Crystal; System; Method; Remark; Fermi contact coupling A_iso of ¹⁷O [MHz]; Principal value of A(¹⁷O) with the smallest magnitude [MHz]; Principal ¹⁷O HFCC (middle in magnitude) [MHz]; Largest-magnitude principal value of the ¹⁷O hyperfine tensor [MHz]
amorphous InGaZnO4 cooled from the melt at 3 K/ps; "O atom (neighbours Ga at 1.89 Å (which has 5 O), In at 2.14 Å (6 O), In at 2.24 Å (4 O), In at 2.28 Å (6 O); 2.93 Å from the defect) at an O vacancy holding one H (charge 0; as H on metal; the missing O was bonded to 2 In and 1 Zn; nearest metals In at 1.9 Å, In at 2.1 Å, Zn at 2.1 Å, Ga at 3.3 Å and Zn at 3.4 Å)"; r2SCAN; "not checked against measurements; a learned potential made the glass; it may ionize in a larger cell; this form is never the stable one in HSE06"; -60.2; -54.2; -54.3; -72.2
amorphous 1:3:2 indium-gallium-zinc oxide; "O atom (neighbours Ga at 1.86 Å (which has 3 O), Ga at 1.88 Å (4 O), Zn at 1.96 Å (4 O); 2.74 Å from the defect) at an O vacancy with one H 3.6 Å away (charge 0; as H on metal; the missing O was bonded to 1 Ga and 3 Zn; the metals nearest to the vacant site are Zn at 1.4 Å, Ga at 1.8 Å, Ga at 3.2 Å, Zn at 3.4 Å and Ga at 3.6 Å)"; HSE06 on r2SCAN geometries; "not checked against measurements; a learned potential made the glass; this form is never the stable one in HSE06"; -54.1; -43.6; -44.0; -74.6
amorphous In-Ga-Zn oxide (In:Ga:Zn = 1:4:1); "O atom (neighbours Zn at 1.86 Å (which has 4 O), Ga at 1.86 Å (5 O), Ga at 1.88 Å (3 O); 3.26 Å from the defect) at an O vacancy holding one H (charge 0; as H on metal; the missing O was bonded to 2 Ga and 1 Zn; nearest metals Ga at 1.8 Å, Ga at 1.9 Å, Zn at 2.1 Å, Zn at 3.5 Å and In at 3.7 Å)"; HSE06 on r2SCAN geometries; "not checked against measurements; a learned potential made the glass; it may ionize in a larger cell; this form is never the stable one in HSE06"; -73.6; -62.5; -63.1; -95.3
amorphous GaZnO_x (Ga/Zn = 1/1); "O atom (neighbours Ga at 1.82 Å (which has 4 O), Ga at 1.85 Å (3 O), Zn at 1.90 Å (4 O); 3.31 Å from the defect) at an O vacancy holding one H (charge 0; as H on metal; the missing O was bonded to 3 Ga; nearest metals Ga at 1.9 Å, Ga at 2.0 Å, Ga at 2.4 Å, Zn at 2.9 Å and Zn at 3.4 Å)"; HSE06 on r2SCAN geometries; "not checked against measurements; a learned potential made the glass; it may ionize in a larger cell; this form is never the stable one in HSE06"; -108; -100; -101; -122